| crystal | symmetry | case | functional | result |
|---|---|---|---|---|
| orthorhombic YLu₂Sc₃Pd₆ | Immm, no. 71 | - | HSE12s | N(E) within ~0.4 eV of EF 0.515 states/eV per atom; ΔE_mix vs. Fm3̄m YScPd₂ and Fm3̄m LuScPd₂ 0.601 meV atom⁻¹ |
| tetragonal BaSn₃ | I4/mmm, no. 139 | - | r2SCAN+SOC | N(E) within ~0.4 eV of EF 0.462 states/eV per atom |
| trigonal Mn₄FeGe₃ | P3̄1m, no. 162 | neutral V_Fe center, 32 atoms per supercell | DFT-PBEsol | N(E) within ~0.4 eV of EF 0.746 states/eV per atom; spin polarization near the Fermi level -29.61 %; total spin moment ms of the cell 47.37 Bohr magnetons; largest local magnetic moment (spin contribution) 2.929 Bohr magnetons |
| rhombohedral Sc₂PAs | R3̄m, no. 166 | - | DFT-PBEsol | N(E) within ~0.4 eV of EF 0.159 states/eV per atom |
| orthorhombic Nb₅Si₃ (pentaniobium trisilicide) | Fmmm, no. 69 | Pb_Nb center (4-fold site), 1-in-20 replacement | HSE03 | N(E) within ~0.4 eV of EF 0.379 states/eV per atom |
| HfSb2 | I4/mcm | Ta substituting for Hf, 1 in 8 | DFT-HSE06 | N(E) within ~0.4 eV of EF 0.287 states/eV per atom |
| monoclinic LaAg₄Zn₈ | C2/m, no. 12 | neutral Cᵢ center, 26 atoms per supercell | vdW-DF | N(E) within ~0.4 eV of EF 0.402 states/eV per atom |
| L21 TiCu₂Al | - | Cr_Cu center, 1-in-16 replacement | SOGGA | N(E) within ~0.4 eV of EF 0.464 states/eV per atom |